First-principles data

With vdW-DF3-opt1, we obtain for CaCdSi (space group P4/nmm) a mean atomic volume of 22.6 A^3/atom.